Simulation summary

The etch step (*O)3SiF + HF(g) + H2O(g) → (*O)2SiF2 + *OH + H2O(g) (HF breaking the Si-O back bond, with H2O as the proton's relay) on α-quartz SiO2(10-10) with 7.6 vicinal silanols per nm² (cell area 1.31 nm²) was studied in RPBE//r2SCAN+rVV10 (remark: not checked against measurements; a better way to the gas may need less; the reference surface relaxed to a lower form), where its ΔE_des of the gaseous product equals 0.06 eV.